Simulation summary

We ran r2SCAN on Rb2C2 (Pnma, no. 62) and found that its electrons per atom (filled shells, Rb 4p) is 6.0, its band centre from the valence band top (filled shells, Rb 4p) is -10.56 eV, its electrons per atom (filled shells, C 2p) is 3.3 and its band centre from the valence band top (filled shells, C 2p) is -1.19 eV.
We ran r2SCAN+rVV10 on Cd(XeF2)(BF4)2 (P21/c) and found that its formation energy is -2.48 eV/atom.
When MnHfN2 (I41/amd) is calculated with r2SCAN, the magnetisation is 1.16 T and the spin polarisation at Fermi level is -6 %.
We ran r2SCAN on TiNbGe (P4/nmm, no. 129) and found that its electrons per atom (filled shells, Ti 3d) is 3.0, its band centre from the Fermi level (filled shells, Ti 3d) is -1.61 eV, its electrons per atom (filled shells, Nb 4d) is 4.3, its band centre from the Fermi level (filled shells, Nb 4d) is -2.35 eV, its electrons per atom (filled shells, Ge 4s) is 1.3 and its band centre from the Fermi level (filled shells, Ge 4s) is -9.50 eV.